At the r2SCAN meta-GGA level, tetragonal ScZr5Ru4 (P4/mmm) shows a bare intraband plasma frequency ħω_p of 2.93 eV, a minimum unscreened plasma energy over polarizations of 2.39 eV, a lowest plasmon energy of 12.39 eV, a total solar absorptance of an opaque surface of 44 %, a luminous transmittance of a 10 nm thick film of 20 % and a width of the energy range where the principal components of Re ε differ in sign of 0.00 eV.

At the HSE06 hybrid DFT level, rhombohedral Tl3Er3PaS8 (R-3m) (remark: 4f levels left out) shows a calculated band gap of 1.8 eV.

According to r2SCAN meta-GGA, Zn2In3Ga4 (C2/m) has a color coordinate L* of 95, an a* of 0.00, a b* (CIELAB color) of 0.00 and a chroma (C*ab) of 0.00.

According to r2SCAN meta-GGA, tetragonal SrTiPd6 (P4/mmm) has a reflectance at 450 nm of 53 %, a reflectance at 550 nm of 54 %, a reflectance at 633 nm of 63 % and a reflectance at 650 nm of 64 %.